Calculations on a bilayer of ZrSSe (S-Zr-Se from the bottom) on ZrSSe (Se-Zr-S from the bottom) in AcB AcB stacking (sites lettered from the bottom, anions in capitals) with rev-vdW-DF2 (remark: not checked against measurements) yield an interlayer shear mode of rigid layers of 18.0 cm-1 and an interlayer breathing mode of rigid layers of 36.9 cm-1.